DFT results

| formula | space group | case | theory | result |
|---|---|---|---|---|
| Ti2HfC3 | Immm, #71 | N in an interstitial position | r2SCAN meta-GGA | relaxation volume of one N interstitial 10.8 Å³; change in total magnetic moment of the cell on adding one N atom 0.00 μB |
| ZnCd2S3 | Imm2, #44 | gap: HSE06, wavelength: 589, thickness: 500 | r2SCAN with independent particles and HSE06's gap | variation of the optical absorption onset with polarisation 0.07 eV; absorption coefficient at 589 nm 0.00 per μm; photovoltaic efficiency limit for an absorber thickness of 500 nm 13.6 %; independent-particle electronic dielectric constant 5.27 |
| SbBF8 | P21/c, #14 | neutral B vacancy, in the boron-rich limit | r2SCAN+rVV10 | formation energy E_f 12.43 eV |
| Ge2SiAs3 | C2/m, #12 | - | the study of doping limits (r2SCAN+rVV10, against HSE06's band edges) | n-type Fermi-level pinning position below the conduction band edge -0.018 eV |
| (01-15)-oriented Ni9ScLu2 surface | R3m, #160 | - | r2SCAN meta-GGA | γ_surf 2.12 J/m² |
| MnBa2Ge2OS6 | P-421m, #113 | - | r2SCAN meta-GGA | crystal density 3.68 g/cm3; cohesive energy of the solid 4.46 eV per atom |
| Al15ScCu16Se24S8 | P1, #1 | - | B3LYP | V/N 22.2 Å³ per atom |
| (010)-oriented HgBiCsTe3 surface | Cmcm, #63 | - | r2SCAN+rVV10 | γ_surf 0.28 J/m² |
| cubic ruthenium ditelluride | - | - | r2SCAN+rVV10 | modulus of rigidity (G) 88 GPa; Young's modulus E 213 GPa |
| Mg3Si4O10F2 | P-1, #2 | - | r2SCAN meta-GGA | V/N 12.0 Å³ per atom |
| (100)-oriented Ni5B2 surface | C2/c, #15 | spin polarisation off | DFT (PBEsol) | γ_surf 2.91 J/m² |
| (110)-oriented chalcopyrite copper gallium sulfide surface | - | against: ZnS | band alignment (HSE06, as a correction to r2SCAN+rVV10) | HSE06 conduction band offset relative to cubic ZnS -0.36 eV; valence-band discontinuity ΔE_v seen by holes from cubic ZnS (HSE06 hybrid functional) -0.74 eV; lower of the electron and hole barrier heights from cubic ZnS calculated with HSE06 -0.74 eV |